Crystal  Space group  Case  Method  Remark  Result
MoSi2-type Zr2Pd  I4/mmm, #139  (100) face, film thickness 8.3 Å  LDA  -  N(E) within ~0.2 eV of EF 1.081 states/eV per atom
rock-salt manganese(II) oxide  Fm-3m, #225  (001) face, film thickness 10.8 Å  PBEsol  not the ground state  surface formation energy 0.6 J/m2
Sn2PbS3  P-3m1  (10-10) surface, 10.8 Å film  PBE  -  mean distance to the closest neighbouring atom 2.698 Å; film thickness (nucleus to nucleus) 9.550 Å; smallest interatomic separation 2.569 Å
gray selenium  -  neutral H_{i} center, 27-atom cell, chemical potentials of the pure elements  PBE+D3  doubtful: it includes the strain energy of another functional's geometry  formation enthalpy 0.8 eV